DFT results

Within DFT-PBEsol, ZnSnPAs (I212121, no. 24) is found to have a hole mass (harmonic mean over directions) of 0.068 m_e.
GeSiO4 (P21, no. 4) was studied in DFT-PBEsol, where its hole mass (harmonic mean over directions) equals 2.655 m_e.
Within DFT-PBEsol, a sheet of Sn2SSe3 (remark: doubtful) is found to have a mean electron mass of 0.32 electron masses.
Within DFT-PBEsol, HfSn2SiO8 (Pmmm, no. 47) is found to have a hole mass (harmonic mean over directions) of 2.000 m_e.
Within DFT-PBEsol, Pt3Hg (Pm-3m, no. 221) (-0.8% biaxial strain in the (111) plane) is found to have a density of states within about 0.2 eV of the Fermi level of 0.975 states/eV per atom, a mean Fermi velocity of 3.881 10⁵ m/s, an energy relative to the unstrained cell of 1.313 meV/atom and a mean in-plane stress, positive in tension of -1.760 GPa.
cubic perovskite PbSnO3 was studied in DFT-PBE, where its energy of formation equals -1.24 eV per atom.
Within r2SCAN+rVV10, Al3SbAs2 (I-4m2, no. 119) is found to have an elastic Debye temperature of 358.9 K.
Within PET-OMAD-S (machine-learned potential), GaSbTe3 (Cc) (remark: without LO-TO splitting) is found to have a top optical phonon of 210 cm⁻¹.